Computed values

According to DFT (PBEsol), ordered Mg₀.₄Zn₀.₆O (Imm2, #44) (-4.5% uniaxial strain along [100]) has a mean electron effective mass of 0.24 m_e.